At the DFT-r2SCAN level, a (100)-cut slab of MgRuGa (around 10 Å in thickness, indices relative to the ordered structure's axes) shows an average DOS within approximately ±0.2 eV of the Fermi level of 0.514 states/eV per atom. At the DFT-HSE06 level, a (1 1 0)-oriented CoNiCuAl3 surface (space group P4mm) (thickness t = 6.1 Å) (remark: doubtful) shows a largest atomic spin magnetic moment of 1.594 Bohr magnetons. At the DFT-r2SCAN level, LaCe2Sn3Bi6 (space group C2/m) shows an average DOS within approximately ±0.4 eV of the Fermi level of 1.348 states/eV per atom, a frequency of the highest optical mode at Γ in the computed cell of 117.8 1/cm and an energy relative to the composition-weighted average of LaSnBi2 and CeSnBi2 in their P4/mmm forms of -1.680 meV atom⁻¹. According to SG4, a neutral phosphorus vacancy (V_{P}) (next to 3 Hf and 6 Rh) in HfRhP (space group P31m) (27 atoms per supercell, pure elements as reference) has a formation energy E_f of 2.13 eV.